Computed values

* Hf3Zr4TaN8 (R-3m), Ti substituting for Zr (site 1 of 2), 1 in 8: r2SCAN+SOC substitution energy E_sub 0.34 eV
* In₄Al₃Sb₇ (Imm2, #44), substitutional cadmium impurity at the indium site (Cd(In)) (site 2 of 2), 1 of 8 replaced: r2SCAN substitution energy E_sub 0.68 eV
* YPd₅Si (P4/mmm, #123), substitutional nickel impurity at the palladium site (Ni(Pd)) (12-fold site), 1 of 20 replaced: r2SCAN substitution energy E_sub 1.23 eV
* La₆In₂NO (Fm3̄m, #225), substitutional tin impurity at the indium site (Sn(In)), 1 of 8 replaced: PET-MAD-S 1.6 (machine-learned potential) substitution energy E_sub -0.44 eV